Calculated properties

bare Ru(0001) versus bare amorphous Al2O3, initial uptake of bis(ethylcyclopentadienyl)ruthenium after the inhibitor (dimethylamino)trimethylsilane (100 Pa; a layer with a one-molecule gap in each cell wherever it stays, which leaves bare Al2O3 with none), at 10 Pa precursor by transition-state theory on optB88-vdW//r2SCAN+rVV10 (no better than guessing on published processes) (remark: r2SCAN+rVV10 missed its lab check on sticking probabilities; first steps on ideal surfaces, not a film's selectivity; one patch of a glass that a learned potential made; this approach missed its lab check on selectivity; uptake on Ru(0001) may be too high; uptake on bare Al2O3 may be too high) => log10 of the uptake rate on Ru(0001) over that on bare Al2O3 (150 °C) 0.0